Simulation summary

a single C atom on suspended graphene containing a double vacancy was studied in r²SCAN+rVV10 (remark: r2SCAN+rVV10 missed the one such barrier measured; a lower site may be missing; the atom falls into the opening, which then holds it; leaving the opening costs more; changing places with one of the sheet's atoms may be far easier), where its barrier to pass through the sheet from where it lands equals 0.00 eV.
Within HSE06+rVV10 on r²SCAN+rVV10 geometries, one Ca atom on a free-standing trigonal-prismatic (1H) MoSe2 monolayer lacking one Se atom in the upper face and the Se atom directly beneath it (remark: not checked against measurements) is found to have a barrier to pass through the sheet from where it lands of 2.99 eV.
Within HSE06+rVV10 on r²SCAN+rVV10 geometries, isolated Y atom on substrate-free 1T-PtS2 single layer with a cross-layer S vacancy pair on nearest-neighbour top and bottom sites (remark: not checked against measurements; the empty opening is metastable; a trap on the path costs more to leave; leaving the opening costs more) is found to have a barrier to pass through the sheet from where it lands of 1.45 eV.
single Ta atom on freestanding 1H-MoSe2 monolayer with two adjacent Se column vacancies (four Se atoms missing) was studied in rev-vdW-DF2 on r²SCAN+rVV10 geometries (remark: not checked against measurements; a trap on the path costs more to leave; leaving the opening costs more), where its barrier to pass through the sheet from where it lands equals 0.39 eV.
single Cs atom on S-deficient freestanding monolayer 1H-WS2, two neighbouring S atoms removed from the top surface was studied in RPBE on r²SCAN+rVV10 geometries (remark: not checked against measurements), where its barrier to pass through the sheet from where it lands (from above) equals 13.62 eV and its barrier to pass through the sheet from where it lands (from below) equals 13.38 eV.
single Ca atom on S-deficient freestanding monolayer 1T-PtS2, one S atom removed from the top surface was studied in r²SCAN+rVV10 (remark: not checked against measurements; assumes that the spin changes freely), where its barrier to pass through the sheet from where it lands (from above) equals 2.52 eV and its barrier to pass through the sheet from where it lands (from below) equals 2.65 eV.